Q: What does DFT-PBEsol give for a (11-20) film of Cs4KH5 (about 9 Å thick (on the ordered crystal's own axes), with Rb for the outermost Cs)?
A: The calculated bandgap energy is 2.3 eV.

Task: estimate the PBEsol+D3(BJ) result for neutral antisite Te on the Ge sublattice in AgCuHgGeTe4 (space group I-4) (cell size N_atoms = 32).
Answer: calculated energy separation between the highest filled and lowest empty states 0.000 eV

Q: What does r2SCAN+rVV10 give for Sr3Ni (space group P6322) (remark: doubtful: the average over energy may be far from the value at the Fermi level itself, and can even change the other way)?
A: The density of states within about 0.4 eV of the Fermi energy is 0.660 states/eV per atom.

Q: What does DFT (LDA) give for a neutral Li interstitial in Rb2H2SeO2Cl4 (space group Cmc21) (pure-element reservoirs, 44-atom supercell) (remark: doubtful: it includes the strain energy of another functional's geometry)?
A: The formation enthalpy is -2.2 eV.